{"formula": "tetragonal PbIr₈ThSr₂Ge₆Si₂", "sg": "No. 99", "xc": "r2SCAN meta-GGA", "elongation of the equilibrium crystal shape": 1, "flatness of the Wulff construction": 3.24, "relative area of the most exposed facet family in the Wulff construction [%]": 60, "weighted surface energy of the Wulff shape [J m-2]": 0.79, "formation energy of a 5-nanometer particle [eV atom⁻¹]": -0.524, "sphericity of the equilibrium crystal shape": 0.74}
{"formula": "orthorhombic MnBrCl", "sg": "No. 59", "xc": "r²SCAN+rVV10", "compression modulus [GPa]": 18}
{"formula": "Na2BiSbSe4", "sg": "P2/m", "xc": "an optimally tuned hybrid with spin-orbit coupling", "computed VBM–CBM gap [eV]": 1.1}
{"formula": "monoclinic IrRuSiP", "sg": "No. 14", "case": "(100) slab", "xc": "r2SCAN meta-GGA", "molecular H₂O adsorption energy (DFT, r2SCAN) [eV]": -0.27}
{"formula": "monoclinic CuAgSb₂S₄", "sg": "No. 11", "xc": "r²SCAN+D4", "compression modulus [GPa]": 48}
{"formula": "sanbornite (BaSi₂O₅)", "xc": "r2SCAN meta-GGA", "net spin moment [μ_B/atom]": 0.0}
{"formula": "Ta2N", "sg": "P-31m", "case": "(11-22) surface", "xc": "r2SCAN meta-GGA", "surface energy γ [J m-2]": 3.0}
{"formula": "BaNb2MoO6", "sg": "Cmcm", "xc": "r2SCAN meta-GGA", "hydrogenic donor ionization energy ED [meV]": 119.7, "donor Bohr radius [Å]": 5.4, "static dielectric constant for point-charge screening": 11.3}
{"formula": "cubic AlIrReTa", "sg": "No. 216", "xc": "r2SCAN meta-GGA", "heat of formation [eV atom⁻¹]": -0.7}
{"formula": "Ba5Ge4S3", "sg": "P21/m", "case": "(100) surface", "xc": "r2SCAN meta-GGA", "surface energy γ [J m-2]": 0.4}
{"formula": "tetragonal Ac₉RaSb₆Te₃Se", "sg": "No. 123", "xc": "r²SCAN+rVV10", "computed VBM–CBM gap [eV]": 0.0}
{"formula": "tetragonal Sc₂Cu₂Ba₃O₅Te₂", "sg": "No. 139", "xc": "HSE06 hybrid DFT", "net spin moment [μ_B/atom]": 0.0}